{"compound": "tetragonal PtAgCuAl intermetallic", "space_group": "#131", "method": "SevenNet-0 (machine-learned potential)", "K_0 [GPa]": 150}